With r2SCAN meta-GGA, we obtain for an O atom (bonded to 4 In; 2.48 Å from the defect) at an O vacancy holding one H (charge -1; as H on metal; the missing O was bonded to 3 In; nearest metals In at 1.7 Å, In at 1.9 Å, In at 2.2 Å, In at 3.3 Å and In at 3.7 Å) in amorphous In₂O₃ (a-In₂O₃) (remark: such values missed their lab check; a learned potential made the glass; the structure isn't a minimum in HSE06; it may ionize in a larger cell; metals trap two of the electrons, and in HSE06 such forms are almost never as stable as charge +1) a ¹⁷O quadrupolar coupling constant C_Q of 0.81 MHz and a quadrupole asymmetry parameter η of 0.05.
With LAK on r²SCAN geometries, we obtain for an O atom (bonded to 1 Ga and 2 Zn; 3.78 Å from the defect) at interstitial H (charge +1; as a hydroxyl; nearest metals Zn at 2.4 Å, Ga at 2.5 Å, Ga at 2.8 Å, Ga at 2.8 Å and Ga at 2.9 Å) in amorphous oxide of Ga and Zn in the atomic ratio 2:1 (remark: such values missed their lab check; a learned potential made the glass; includes a lasting rearrangement of the glass; the sign means little, as η is near 1) a ¹⁷O quadrupolar coupling constant C_Q of 3.51 MHz.